According to HSE06, LiBa₂CuAs₂ (#187) has a theoretical direct gap Eg,dir of 1.108 eV and a hole eff. mass (directional harmonic avg.) of 0.188 m_0. At the DD-RSH-CAM level, C₂INO (#2) (at the lattice parameters of C₂BrNO) shows a theoretical direct gap Eg,dir of 4.991 eV. According to HSEsol, B₂NP (#115) has a theoretical direct gap Eg,dir of 2.098 eV. According to LDA, Ga₃AlP₄ (#160) (-2.4% strain along [0001], no Poisson relaxation) has a theoretical direct gap Eg,dir of 1.416 eV.